DFT results

Task: estimate the r2SCAN meta-GGA result for monoclinic Re2CuNaO8 (C2/m).
Answer: theoretical minimum direct band gap with spin-orbit coupling 1.16 eV

Task: estimate the r2SCAN meta-GGA result for monoclinic UZnKN3 (P2_1/m).
Answer: theoretical minimum direct band gap with spin-orbit coupling 1.11 eV